Simulation summary

Task: estimate the rev-vdW-DF2//r²SCAN+rVV10 result for the reaction Al(NMe2)2* + F* + Ga(NMe2)3(g) → Al(NMe2)3* + GaF(NMe2)2(g) at a top Al atom (originally bonded to 6 F) on α-AlF3(01-12) at its sixfold site (1.92 nm² cell) (remark: not checked against measurements; a state may be metastable).
Answer: reaction energy of ligand uptake 0.26 eV

Q: What does r2SCAN meta-GGA give for interstitial O in amorphous InGaZnO4 of low density (5.53 g/cm³) (at a site where it rests at charge 0 as a peroxide ion, with O bonded to Ga at 1.87 Å, Zn at 1.95 Å, and O bonded to Zn at 1.96 Å, Zn at 2.19 Å) (remark: a learned potential made the glass; not checked against measurements, and a related check on crystals missed; a single hole may be bound too weakly; one site in one model; includes a lasting rearrangement of the glass; the holes would rather be in the valence band)?
A: The effective correlation energy U is 0.79 eV.